| formula | space group | case | method | mean NN distance [Å] | distance between the top and bottom atomic planes of the slab [Å] | separation of the closest pair of atoms [Å] |
|---|---|---|---|---|---|---|
| N2OTi2Zr | I4mm | (110)-oriented surface, 6.6 Å thick film | PBEsol | 2.068 | 4.676 | 1.957 |